ordered Si0.5Ge0.5 (space group P-3m1) | PBEsol | a-axis lattice constant: 3.904 Å | length of lattice vector c: 6.450 Å | density: 3.929 g/cm³ | average nearest-neighbor distance ⟨d_NN⟩: 2.393 Å